Calculated properties

The point defect Mn_i in GGG (Ia-3d) was studied in r2SCAN, where its effective volume of one added manganese atom equals 22.0 Å3 and its difference in total cell magnetic moment (with minus without one interstitial Mn atom) equals 3 Bohr magnetons.